Computed values

Task: estimate the ωB97M-V/SMD//B3LYP-D4 result for the second transition state in the aqueous cleavage of the In-N bond of In(OH)2(H2O)-NHIn(OH)2(H2O) (a cluster model of InN) by HCl (3 further explicit waters, etchant at 1 mol/L, its parts already together, a path on which the metal first binds the new group; at this point: In-N breaks and H transfer).
Answer: In(central)–N(leaving) Wiberg index 0.12, IAO-derived charge of the indium center 1.44 e and IAO charge q(N) of the leaving atom -1.02 e